{"formula": "Al4BSb5", "sg": "R3m, No. 160", "xc": "optB88-vdW", "DOS within ~0.2 eV of E_F [states/eV per atom]": 0.038}
{"formula": "Ag2Tl intermetallic", "sg": "Cm, No. 8", "case": "constrained to the Ag2Al lattice", "xc": "HSE06", "DOS within ~0.2 eV of E_F [states/eV per atom]": 0.202}